half-Heusler IrZrAs by N12-SX -> computed band gap 1.07 eV
Fe2RuSr3O9 (P4/mmm) by PBEsol -> net moment 0.50 μB per atom
HfScP2 (P4/mmm) by HSE06 -> density of states within about 0.2 eV of the Fermi level 0.244 states/eV per atom, mean Fermi velocity 9.689 10⁵ m/s
MoBr4 (C2/m), +1.6% uniaxial strain along [001] by optPBE-vdW -> largest spin moment on one atom 0.754 μB
Nb15Ti (Pm-3m), +2.4% biaxial strain in the (110) plane, other dimensions held by HISS -> density of states within about 0.4 eV of the Fermi level 1.213 states/eV per atom, energy relative to the unstrained cell 22.43 meV/atom, mean in-plane stress, positive in tension 8.123 GPa
Pt2RhFe5 (I4/mmm) by LDA -> net moment 1.58 μB per atom
Ga2Zn3CdAg2S8 (P1), at 4 GPa by revPBE0 -> computed smallest direct gap 3.637 eV
C9H11NS3 (P1) by rVV10 -> hole mass (harmonic mean over directions) 3.105 m_e, shear modulus (Hill average) 3.53 GPa, Young's modulus (Hill average) 9.69 GPa, Poisson's ratio (Hill average) 0.370
TaBiO4 (Cmcm) by r²SCAN -> energy of formation -2.24 eV per atom
Pb2CaTe3 (Immm) by r²SCAN -> lattice constant a 4.591 Å, lattice constant b 6.493 Å, lattice constant c 13.81 Å, density 6.753 g/cm³, mean distance to the nearest neighbour 3.230 Å, shortest distance from Ca to its first shell of neighbours 3.213 Å
Sn2PdSr (Cmcm) by HSE06 -> computed band gap 0.00 eV
RuTa2 (P-3m1) by HSE06 -> computed band gap 0.00 eV
AgAu8 (I4/mmm) by r2SCAN+rVV10 -> volume 17.3 Å³ per atom
Al4GaBAs6 (P3m1) by GFN1-xTB (tight binding) -> bulk modulus 75 GPa
rock-salt HfC (Fm-3m) by PBEsol -> volume 12.2 Å³ per atom
α-Li3N by GW (G0W0@PBE) -> computed band gap 1.77 eV [measured: band gap 2.2 eV (300 K)]
AlAg7 (I4/mmm) by PET-OMAD-S (machine-learned potential) -> lowest optical phonon at the zone centre (negative if imaginary) 79.46 cm⁻¹
C13H16Ru (P2_12_12_1) by r2SCAN+D3(BJ) (remark: doubtful: the cell isn't fully relaxed) -> mean electron mass 3.62 electron masses
Cs2AgSnBr5Cl (I4mm) by OFR2 -> density of states within about 0.2 eV of the Fermi level 0.135 states/eV per atom
Ni4Pt (I4/mmm), spins ferromagnetic by r²SCAN -> volume 11.7 Å³ per atom
Ni7Re (Fm-3m) by SevenNet-0 (machine-learned potential) -> lowest optical phonon at the zone centre (negative if imaginary) 96.20 cm⁻¹
Pd5Pt2Co3 (P4/mmm) by EAM (force field) (remark: without LO-TO splitting) -> top optical phonon 252 cm⁻¹
GeClBr (C2/m) by LDA (remark: doubtful: it relaxed to a cell whose proportions differ from the given one's by over 8%) -> hole mass (harmonic mean over directions) 1.101 m_e
InHf4MgC2 (P-6m2) by r²SCAN -> energy of formation -0.72 eV per atom